Q: What does WC give for Ga2S2Te in I41md (-1.5% [100] uniaxial strain)?
A: The calculated E_g^dir is 1.990 eV.

Q: What does SCAN+rVV10 give for SrBi2O6 in P-31m (under biaxial strain of +4.5% in the (10-10) plane, other dimensions fixed)?
A: The strain-induced change in total energy is 31.32 meV/atom and the average in-plane stress (σ_xx + σ_yy)/2 (tensile > 0) is 6.676 GPa.

Task: estimate the SOGGA result for Sc2PtAg in P4/mmm (keeping the Sc2NiAg lattice).
Answer: average DOS within approximately ±0.2 eV of the Fermi level 0.743 states/eV per atom and ⟨v_F⟩ 4.792 10⁵ m/s

Q: What does PET-OMAD-S (machine-learned potential) give for Sr3PbS4 in Pm-3m?
A: The transverse elastic wave velocity in the polycrystal is 2.530 km s⁻¹ and the Debye temperature from elastic constants is 281.0 K.